Simulation summary

## AlBN2 (11-20) surface in R3m, no. 160, 7.1-Å-thick slab
DFT-r2SCAN results
ionization potential (IP): 5.00 eV

## Cu5Ge in C2/m, (100) surface, 3.8 Å film
SG4 results
remark: doubtful: it includes the strain energy of another functional's geometry
specific surface energy: 1.79 J/m^2

## Ho2SbO2 (100) surface in I4/mmm, no. 139, 3.8-Å-thick slab
DFT-PBEsol results
work function: 4.95 eV

## GaBNP, Ga_B^{0} center in a sheet, supercell of 32 atoms
DFT-HSE06 results
calculated maximum bandgap in the neighbourhood of the Fermi energy: 2.124 eV
calculated E_LUMO − E_HOMO: 2.124 eV

## CdHg2Te3 (100) surface in I-4m2, no. 119, 6.9-Å-thick slab
HISS results
conduction band minimum below the vacuum level: 3.82 eV

## Ba4SO3 in P-43m, no. 215
BEEF-vdW results
G_VRH: 5.71 GPa
VRH Young's modulus: 16.36 GPa
highest Γ-point phonon frequency of the simulation cell: 331.3 cm⁻¹
excess enthalpy over a mechanical mixture of F-43m BaO and F-43m BaS: 48.66 meV/atom
Poisson's ratio from the Hill-averaged bulk and shear moduli: 0.432
v_L (polycrystal): 3.329 km s⁻¹

## V3Ni2 (001) surface in I4/mmm, no. 139, 9.5-Å-thick slab
DFT-r2SCAN results
calculated band gap: 0.00 eV

## normal spinel Mg2SnO4 in Fd-3m
DFT-PBEsol results
G_VRH: 66.70 GPa
VRH Young's modulus: 174.6 GPa
elastic tensor component C11: 202.7 GPa
elastic tensor component C12: 126.4 GPa
elastic tensor component C44: 97.00 GPa
Poisson's ratio from the Hill-averaged bulk and shear moduli: 0.308

## K2LaO6At (110) surface in Fm-3m, no. 225, 9.2-Å-thick slab
TASK results
calculated band gap: 0.85 eV

## SrNiGa3 (100) surface in I4mm, no. 107, 4.3-Å-thick slab
DFT-r2SCAN results
nearest-neighbor distance averaged over all atoms: 2.490 Å
slab thickness between the outermost nuclei: 2.760 Å
minimum interatomic distance: 2.302 Å

## AgPbI3 in Cmc2_1, no. 36
r2SCAN+D3(BJ) results
reciprocal of the direction-averaged inverse hole effective mass: 1.501 m₀

## Ni2Ge3O8 (100) surface in C2/m, no. 12, 14.1-Å-thick slab
DFT-r2SCAN results
net magnetization: 0.31 μB per atom

## GaTaO4 in I41md, (110) surface, 11.6 Å film
DFT-PBEsol results
calculated lowest direct bandgap: 2.740 eV

## LaYRuCu in F-43m, no. 216
DFT-PBEsol results
remark: without LO-TO splitting
highest-frequency Γ mode without LO–TO splitting: 154 cm⁻¹

## CuGeAsS in R3m, (11-20) surface, 3.8 Å film
DFT-r2SCAN results
ionization potential (IP): 5.42 eV

## MnFeCo3PtNi2 in P2/m
DFT-r2SCAN results
bulk modulus K: 195 GPa

## Sr2Ca6IrPd in Fm-3m, no. 225, V_Sr^{0} center, supercell of 30 atoms
DFT-HSE06 results
average DOS within approximately ±0.4 eV of the Fermi level: 0.602 states/eV per atom

## Y2Pt3CuGe4 in C222, no. 21, Ni_Pt center (4-fold site), on 1 of 9 sublattice sites
r2SCAN+rVV10 results
ΔE_sub: 0.65 eV

## GaAl2C in P63/mmc, Si substituting for Ga, 5.56% Si
DFT-r2SCAN results
average DOS within approximately ±0.4 eV of the Fermi level: 0.207 states/eV per atom

## Ta5Pd in P-1
MS0 results
average DOS within approximately ±0.4 eV of the Fermi level: 0.738 states/eV per atom

## ZrTiPt2Si2 (010) surface in Pmc2_1, no. 26, 22.3-Å-thick slab
DFT-PBEsol results
specific surface energy: 2.51 J/m^2

## LiMgBN2 in I-4m2, no. 119
DFT-HSE06 results
lattice parameter a: 3.770 Å
lattice parameter c: 8.860 Å
crystallographic density D_x: 1.848 g/cm³
nearest-neighbor distance averaged over all atoms: 1.633 Å
minimum interatomic distance: 1.334 Å
experimental value: LiMgBN2 (tetragonal): density = 1.81 g/cm³ (X-ray density)

## ordered WSe1.5Te0.5 in P-6m2, no. 187, V_W^{0} center (site 1 of 3), 36-atom cell, chemical potentials of the pure elements
r2SCAN+rVV10 results
ΔE_f: 5.06 eV

## Ta2VRu5 (100) surface in Pbam, no. 55, 5.3-Å-thick slab
BEEF-vdW results
average DOS within approximately ±0.2 eV of the Fermi level: 0.850 states/eV per atom

## chalcopyrite CuBSe2 in I-42d, Pt substituting for Cu, 1 in 10
DFT-r2SCAN results
lattice parameter a: 5.321 Å
lattice parameter c: 9.607 Å
mean dopant-site bond length (CN = 4): 2.450 Å
relative change in mean atomic volume: 0.630 %

## GeSiO4 in P-421m, (001) surface, 5.6 Å film
DFT (LDA) results
ionization potential (IP): 8.28 eV

## Pd6CuIn5 in C2/m, neutral Cu-on-In antisite (site 3 of 3), 24-atom cell, from the pure elements
DFT-r2SCAN results
remark: doubtful
ΔE_f: 0.63 eV

## K2HfTaO6 in Fm-3m, Sr substituting for K, 1 in 8
DFT-HSE06 results
average DOS within approximately ±0.4 eV of the Fermi level: 0.344 states/eV per atom

## UReB3 in P63/mmc, Sr substituting for U, 1 in 6
DFT-HSE06 results
average DOS within approximately ±0.4 eV of the Fermi level: 0.244 states/eV per atom

## Ir3Co (100) surface in Imm2, no. 44, 4.0-Å-thick slab
MACE-MPA-0 (machine-learned potential) results
specific surface energy: 2.64 J/m^2

## Ti4AlC2O in Amm2
PBEsol+DMFT results
max. long-lived d moment (PM state): 0.085 Bohr magnetons
largest instantaneous d-shell moment m_inst: 1.549 Bohr magnetons
quasiparticle mass enhancement: 1.144

## In4Al4N2As5P in Cm, no. 8
AM05 results
calculated band gap: 0.00 eV